When rubidium manganese phosphide (RbMnP) (No. 129) is calculated with rev-vdW-DF2 (remark: doubtful: this method may have relaxed the cell to another structure than the given one), the V/N is 28.3 Å³ per atom.